r2SCAN+rVV10 gives NbInHg2F6 [P3, No. 143] a least plasma energy over polarisations of 0.19 eV, a share of sunlight that a flat surface absorbs of 55 %, a plasmonic quality −ε1/ε2 at 633 nm of 0.87 and a reflectance at 633 nm of 52 %.

r2SCAN meta-GGA gives Ag2I3Br4 [R-3m, No. 166] (wavelength: 288, thickness: 10) a least plasma energy over polarisations of 1.11 eV, a width of the clear window above the lowest plasmon of 0.60 eV, a reflectance at 288 nm of 23 %, a plasmonic quality −ε1/ε2 at 288 nm of 0.00, a lightness L* of 57 and a redness a* of 5.

DFT (PBEsol) predicts that ReHf3 [Immm, No. 71] (wavelength: 800, thickness: 10) has a least plasma energy over polarisations of 4.24 eV, a reflectance at 800 nm of 56 %, a plasmonic quality −ε1/ε2 at 800 nm of 0.00, a lightness L* of 76, a redness a* of -1 and a yellowness b* of -2.

r2SCAN+rVV10 gives YSe2S [Cmcm, No. 63] a least plasma energy over polarisations of 0.31 eV, a share of sunlight that a flat surface absorbs of 35 %, a plasmonic quality −ε1/ε2 at 633 nm of 4.22 and a reflectance at 633 nm of 69 %.

DFT (PBEsol) gives AlIn6Sr [Fm-3m, No. 225] (wavelength: 532, thickness: 10) a least plasma energy over polarisations of 6.96 eV, a reflectance at 532 nm of 87 %, a plasmonic quality −ε1/ε2 at 532 nm of 2.49, a lightness L* of 95, a redness a* of 0.00 and a yellowness b* of 1.

DFT (PBE) predicts that PdY [Pm-3m, No. 221] (wavelength: 633, thickness: 10) has a least plasma energy over polarisations of 6.23 eV, an energy of the lowest plasmon of 10.44 eV, a width of the clear window above the lowest plasmon of 0.74 eV, a reflectance at 633 nm of 55 %, a plasmonic quality −ε1/ε2 at 633 nm of 0.58 and a lightness L* of 72.

r2SCAN meta-GGA gives PtCu3Ga8 [P4/mmm] (wavelength: 532, thickness: 10) a least plasma energy over polarisations of 5.92 eV, a reflectance at 532 nm of 55 %, a plasmonic quality −ε1/ε2 at 532 nm of 0.00, a lightness L* of 80, a redness a* of 3 and a yellowness b* of -1.

r2SCAN+rVV10 gives TlRbCl [Cmcm, No. 63] a least plasma energy over polarisations of 0.03 eV, a share of sunlight that a flat surface absorbs of 46 %, a plasmonic quality −ε1/ε2 at 633 nm of 0.32 and a reflectance at 633 nm of 50 %.